Calculated properties

Ti_Ni at the Σ3 (112)[1-10] STGB in CsCl-type NiAl, Γ = 1/0.80 atoms/nm²
functional: RPBE
remark: not checked against measurements
E_seg at the most stable segregation site, relative to a substitutional site in bulk NiAl (negative if bound): -0.61 eV